{"formula": "cubic Ca6SnGeO2", "sg": "No. 225", "xc": "PBEsol+D3", "V/N [Å³ per atom]": 20.7}
{"formula": "trigonal InBP2", "sg": "No. 156", "xc": "MACE-MPA-0 (machine-learned potential)", "V/N [Å³ per atom]": 18.3}
{"formula": "tetragonal Cs3RbPt2Cl12", "sg": "No. 115", "xc": "PBE", "V/N [Å³ per atom]": 32.2}
{"formula": "hexagonal GaBNP", "sg": "No. 187", "xc": "LDA", "V/N [Å³ per atom]": 14.6}